Calculated properties

one Na atom on defective free-standing monolayer 1H-MoS$_{2}$ (a single V_S in the upper face) under 6% biaxial tension, where it lands from below; r2SCAN+rVV10 (remark: this method missed its lab check); height above the sheet's mid-plane -3.41 Å
the second transition state in the aqueous cleavage of the Hf-N bond of Hf(OH)3-NHHf(OH)3 (a cluster model of the oxidised surface of a nitride of Hf) by HF2⁻, 3 further explicit waters, etchant at 1 mol/L, a path on which the metal first binds the new group; at this point: Hf-F forms; ωB97M-V/SMD//B3LYP-D4; Hf-N Wiberg bond order (bond to the leaving group) 0.45; intrinsic atomic orbital charge on the central Hf 1.73 e; intrinsic atomic orbital charge on the leaving N -0.99 e; Hf-F Wiberg bond order (forming bond) 0.13
α-quartz SiO2(10-10) with 7.6 vicinal silanols per nm², ordered monolayer of the aminosilane C16H37NSi (O-H* + R-SiMe2(NMe2) → O-SiMe2R* + HNMe2, R = dodecyl), 2.55 molecules per nm², 2 per cell; rev-vdW-DF2 (remark: this kind of calculation missed its lab check); monolayer thickness (from the uncoated surface's top atom to the molecules', not counting H) 10.2 Å
V$_{2}$N (space group P-31m), vacancy-mediated migration of Pd, on V's site, paired with a vacancy of V; RPBE on r2SCAN geometries (remark: not checked against measurements); solute-vacancy binding energy (positive if they attract) 0.40 eV
InGaZnO$_{4}$ in a low-density amorphous state at 5.24 g/cm³, In atom (neighbours O at 2.13, 2.15, 2.16 and 2.32 Å; H at 1.75 Å; nearest metal Ga at 3.00 Å; 1.75 Å from the defect) at an O vacancy holding one H (charge -1; as H on metal; the missing O was bonded to 1 In, 1 Ga and 1 Zn; nearest metals Ga at 1.5 Å, Zn at 1.7 Å, In at 2.3 Å, Zn at 3.0 Å and Zn at 3.3 Å); HSE06 ΔSCF on r2SCAN geometries (remark: not checked against measurements; a learned potential made the glass; it may ionize in a larger cell; metals trap two of the electrons, and in HSE06 such forms are almost never as stable as charge +1; without the cell's charged background, about 0.2 eV higher per unit of positive charge); core-level In 3d binding-energy shift (relative to its element's mean in the defect-free film) -0.52 eV
c-BN, B-site Mg, charge +1, spin 1, about C3v symmetry; DD-PBE0 on HSE06 geometries (remark: such values missed their lab check; probably depends on the cell's size; not corrected for spin contamination); zero-field splitting D (spin-spin part only) 1573 MHz; size of the zero-field splitting E (spin-spin part only) 0.00 MHz
aqueous cleavage of the Si-N bond of Si(NHSiH$_{3}$)$_{2}$F-NHSiH$_{3}$ (a cluster model of silicon nitride) by acetic acid, 3 further explicit waters, etchant at 1 mol/L, associative path; ωB97M-V/SMD//B3LYP-D4 (remark: this method missed its lab check; ωB97M-V's Si-N barriers are far below those from measured etch rates); gas-phase electronic part of the Gibbs energy barrier at 25 °C -17.6 kJ/mol; continuum solvation part of the Gibbs energy barrier at 25 °C 9.3 kJ/mol; zero-point part of the Gibbs energy barrier at 25 °C 6.6 kJ/mol; thermal enthalpy part of the Gibbs energy barrier at 25 °C -0.1 kJ/mol; entropic (-TΔS) part of the Gibbs energy barrier at 25 °C 56.1 kJ/mol
wurtzite GaN (space group P63mc), Mn on Ga's site next to P on N's site, in its lowest form at each charge; HSE06 (remark: not checked against measurements); change in formation energy at a hydrostatic volume change of -1.5% (charge +1, Fermi level at the valence band top) 237 meV; change in formation energy at a hydrostatic volume change of +1.5% (charge +1, Fermi level at the valence band top) -232 meV; change in formation energy at -2% biaxial strain in the (001) plane (charge +1, Fermi level at the valence band top) 681 meV; change in formation energy at +2% biaxial strain in the (001) plane (charge +1, Fermi level at the valence band top) -520 meV; change in formation energy at -1% strain under uniaxial stress along [100] in the most favourable orientation (charge +1, Fermi level at the valence band top) 111 meV; change in formation energy at +1% strain under uniaxial stress along [100] in the most favourable orientation (charge +1, Fermi level at the valence band top) -124 meV
gaseous W(PF3)4, name: tetrakis(trifluorophosphine)tungsten; G0W0@ωB97X-D3(BJ)//ωB97X-D3(BJ) (remark: not checked against measurements); binding energy of occupied level 1 (counted from the highest, with levels of like energy grouped) 8.7 eV; binding energy of occupied level 2 (counted from the highest, with levels of like energy grouped) 8.9 eV; binding energy of occupied level 3 (counted from the highest, with levels of like energy grouped) 12.4 eV; binding energy of occupied level 4 (counted from the highest, with levels of like energy grouped) 12.8 eV; binding energy of occupied level 5 (counted from the highest, with levels of like energy grouped) 13.3 eV; binding energy of occupied level 6 (counted from the highest, with levels of like energy grouped) 14.8 eV
gaseous Mo(OOH)Cl3; PW6B95-D3(BJ)//ωB97X-D3(BJ) (remark: the singlet is spin-contaminated, so the true gap may be twice this); energy of the singlet relative to the triplet 31.1 kJ/mol
H-terminated diamond(100)-(2×1), one H per dimer atom, at an adsorbed HCl density of 4.0 per nm², reaction HCl(g) → HCl(surface, split or whole), 1.01 nm² cell; RPBE//r2SCAN+rVV10 (remark: r2SCAN+rVV10 missed its lab check on metals; a rebuilt layer, which a real surface needn't reach); mean reaction energy (from zero up to this coverage) 0.44 eV; mean reaction energy (from 3.0 per nm² up to this coverage) -0.02 eV
Si3Ge (P-4m2) with P on 1.04% of the Si sites (3.8×10²⁰ cm⁻³), ordered alloy, periodic array of neutral dopants, site beside 4 Si, at the undoped r2SCAN lattice, site symmetry -42m, no spin-orbit coupling; LAK on r2SCAN geometries (remark: not checked against measurements; another form is close in energy, and other methods may prefer it; the sampled k-points may miss some valleys); Fermi level above the conduction band edge 0.266 eV
gas-phase ion-pair formation e⁻ + La(NHMe)3 → La(NHMe)2⁺ (rearranged) + NHMe⁻ + e⁻; ωB97M-V//ωB97X-D3(BJ) (remark: not checked against measurements); thermochemical threshold energy at 0 K 7.92 eV
zinc-blende ZnSe (space group F-43m), Li on Zn's site next to interstitial H, charge 0, C3v symmetry, local vibrational mode: the 2nd highest of 3, 2-fold degenerate; r²SCAN (remark: the cell may be too small); isotope shift of the harmonic wavenumber (D in place of the defect's H) -4.8 cm-1; harmonic H/D wavenumber ratio (D in place of the defect's H) 1.010; isotope shift of the harmonic wavenumber (⁶Li in place of ⁷Li at the defect's Li) 32.5 cm-1
HfZrO4 (space group Pc), interstitial N, net spin 1 μB at charge +2 and 0 μB at charge +1, in a metastable form at charge +1; HISS; mass-weighted displacement ΔQ between the charge states (+2/+1) 2.74 amu^½ Å; largest displacement of an atom between the charge states (+2/+1) 0.26 Å
Cu (space group Fm-3m), randomly placed F atoms on Cu sites, 2.9 per 100 lattice sites; PBEsol (remark: many defects may have changed form on relaxing); typical distance from F to the nearest F 3.99 Å; typical distance from F to the nearest Cu 2.24 Å; typical distance from Cu to the nearest Cu 2.50 Å
delta-ZnCl$_{2}$ (100), ligand transfer Cl* + Zn(C2H5)2 → C2H5* + ZnCl(C2H5), which hands C2H5 to a top Zn atom (originally bonded to 4 Cl), 1.82 nm² cell; ωB97M-V//r2SCAN+rVV10 (remark: not checked against measurements); adsorption energy before reaction (negative if bound) -0.60 eV; reaction energy (from the separated reactants to the separated products) 0.53 eV; reaction energy (from the separated reactants to the adsorbed products, before desorption) 0.16 eV; desorption energy of the gaseous product 0.37 eV; reaction energy (from the separated reactants to the separated products, in the surface's lowest form found) 0.37 eV
MoSi$_{2}$ (space group I4/mmm), vacancy-mediated migration of Cr, on Mo's site, paired with a vacancy of Mo; r²SCAN (remark: not checked against measurements; an upper bound; activation energies built on it missed their lab check); migration barrier (within the (001) plane) 6.36 eV; upper bound on the migration barrier (in all three dimensions) 8.08 eV; top of the highest hop in which the guest moves (above the lowest guest-vacancy pair) 5.21 eV
bare Ta(110), surface Ta atom (bonded to 10 Ta, and to 2 Cl and Mo of the adsorbate; 0.2 Å above the adsorbate-free surface's top heavy atom; one of 2 alike) beside reacted MoCl5 (split into Mo (on Ta) and 5 × Cl (on Ta)), coverage 0.81 per nm²; r2SCAN+rVV10 (remark: other products may be lower); shortest bond length Ta-Ta 2.82 Å; longest bond length Ta-Ta 3.41 Å; shortest bond length Ta-Cl (to the adsorbate) 2.66 Å; longest bond length Ta-Cl (to the adsorbate) 2.68 Å; bond length Ta-Mo (to the adsorbate) 2.76 Å
Mg at the coincidence interface of W(001) with TiN(001), one solute atom per 0.80 nm², matched at 8:9 surface cells, rotated by 45°, TiN strained by -0.2% and -0.2%; r²SCAN (remark: this method missed its lab check; an idealized interface, with no sites tried inside the TiN); Rice-Wang change in the work of separation per solute atom (negative if embrittling) (solute on the W fracture surface) -1.93 eV; change in the work of separation per area (solute on the W fracture surface) -0.38 J/m²
P at the Ir(111)/TaN(0001) coincidence interface with N-terminated WC-type TaN, one solute atom per 1.02 nm², matched at 16:13 surface cells, rotated by 13.9°, TaN strained by 2.7% and 2.7%; r²SCAN (remark: this method missed its lab check; an idealized interface, with no sites tried inside the TaN; the fracture surfaces are metastable); Rice-Wang change in the work of separation per solute atom (negative if embrittling) (solute on the TaN fracture surface) 0.27 eV; change in the work of separation per area (solute on the TaN fracture surface) 0.04 J/m²
β-Si$_{3}$N$_{4}$(0001) (OH: 6.0 nm⁻², NH: 6.0 nm⁻²), band of the N-H stretch of hydrogen-bonded NH bonded to two Si (one mode per cell) at the reacting site before the step O-H* + SiMe3(NMe2) → O-SiMe3* + HNMe2, 1.5 nm² cell; PBEsol (remark: such values missed their lab check in r2SCAN+rVV10); harmonic wavenumber 3222 cm-1
the reaction Zr(N(CH3)2)2* → Zr(N(CH3)2)* + N(CH3)2* on Al-terminated D023-ZrAl3(110); harmonic transition-state theory on optB88-vdW//rev-vdW-DF2 (remark: the same calculation in rev-vdW-DF2 missed its lab check on barriers; a much lower path may exist; no saddle was found on the path); log10 of the forward rate constant in s⁻¹ (200 °C) 2.4; log10 of the forward rate constant in s⁻¹ (300 °C) 4.3; log10 of the forward rate constant in s⁻¹ (400 °C) 5.7; log10 of the backward rate constant in s⁻¹ (300 °C, per site at unit coverages) 4.1
amorphous In-Ga-Zn-O (In:Ga:Zn = 5:1:3), O atom (of a hydroxyl; neighbours Zn at 2.04 Å (which has 4 O), Zn at 2.04 Å (4 O), In at 2.26 Å (6 O); H at 0.978 Å; 0.98 Å from the defect) at interstitial H (charge -1; as a hydroxyl; nearest metals Zn at 2.6 Å, In at 2.6 Å, Ga at 2.6 Å, Zn at 2.6 Å and Ga at 2.7 Å); LAK ΔSCF on r2SCAN geometries (remark: a learned potential made the glass; it may ionize in a larger cell; metals trap two of the electrons, and in HSE06 such forms are almost never as stable as charge +1; includes a lasting rearrangement of the glass; without the cell's charged background, about 0.2 eV higher per unit of positive charge); core-level O 1s binding-energy shift (relative to its element's mean in the defect-free film) 1.17 eV
Os (space group P6$_{3}$/mmc), Pt replacing Os at the I$_{2}$ fault, (0001) plane,; r²SCAN (remark: not checked against measurements; the reference site may not be converged); segregation energy (on the site nearest the fault plane, negative if bound) -0.491 eV
an O vacancy near the interface of HfO2/SiO2 on Si(110), 0.5 Å into the amorphous SiO2 from interface 1, the upper (110) face of Si against SiO2, total charge 0, reaction: Si-Si + H2O → Si-OH + H-Si; RPBE (remark: one path at one site in one model; more than one step, with one saddle converged; not checked against measurements); forward barrier 2.91 eV; reverse barrier 3.33 eV
the aqueous cleavage of the Sn-O bond of Sn(OH)F2-OSn(OH)3 (a cluster model of SnO2) by HF with H3O⁺, 3 further explicit waters, etchant at 1 mol/L, its parts already together, a path on which the metal first binds the new group; LC-ωPBE-D3(BJ)/SMD//B3LYP-D4 (remark: this method missed its lab check; the metal has fewer neighbors than in many solids, so may react far more easily than its film; the metal may hold too few waters; ωB97M-V's barriers on metals are below measured ones; forms with a further bridge, which can be much lower, were left out); Gibbs energy barrier at 25 °C (largest rise from the reactants or any minimum reached first) 76.0 kJ/mol; log10 of the Eyring rate per bond in s⁻¹ (25 °C, 1 mol/L of preassociated etchant) -0.5
C$_{2}$H$_{2}$ on Al/Ir-terminated IrAl(110) at an initial Al adatom coverage of 15.6 × 10¹⁴ cm⁻², 1.02 nm² cell; rev-vdW-DF2 (remark: this method missed its lab check on clean surfaces); adsorption energy (negative if bound) -2.15 eV; change in adsorption energy from the clean surface (positive if weaker) 0.60 eV
bare Ru(0001), band of the Ta-Cl stretch of Cl bonded to Ta (one mode per cell) at the reacting site after the step TaCl5 → TaCl4* + Cl*, 1.0 nm² cell; rev-vdW-DF2 (remark: such values missed their lab check in r2SCAN+rVV10; the product may have lower forms); harmonic wavenumber 360 cm-1
transition state for the gas-phase protolysis reaction WH$_{2}$(O)F$_{2}$ + H$_{2}$ → WH$_{3}$(O)F + HF, singlet path; ωB97X-V; magnitude of the imaginary frequency 790 cm-1; W-H distance (additional bond between the two reactants) 1.99 Å; W-H Mayer bond order (additional bond between the two reactants) 0.22; total Hirshfeld charge on the first reactant's atoms -0.09 e
otherwise H-covered Si(001)-2×1, reaction Ga(CH3)2* + H* → GaCH3* + CH4(g) (elimination from an adsorbed fragment; the group's CH3 leaves with the other site's H, and its Ga atom bonds to that site) at the two atoms of one dimer (Si-Ga(CH3)2 and Si-H), 2.36 nm² cell; HSE06-D3(BJ)//r2SCAN+rVV10 with a ωB97M-V cluster correction (remark: not checked against measurements); reaction energy (to the separated products) 1.11 eV; reaction energy (to the adsorbed products, before desorption) 0.93 eV; desorption energy of the gaseous product 0.17 eV
bare NiSi(010), in the setting Pnma, whose b is the shortest axis, surface Si atom (bonded to 4 Ni and Si, and to Cl of the adsorbate; level with the adsorbate-free surface's top heavy atom; one of 2 alike) beside intact adsorbed InCl3, coverage 0.89 per nm²; RPBE ΔSCF on r2SCAN+rVV10 geometries (remark: its lab check passed, but had no case like this; the thin slab distorts; the surface is metastable, as it has a lower form; partly dissociated, with a bond stretched by over 18%; at best metastable, as a reacted form is lower); core-level Si 2p3/2 binding energy (from the Fermi level, calibrated to one measured line) 99.95 eV; core-level Si 2p3/2 binding-energy shift (relative to the substrate's own line) 0.28 eV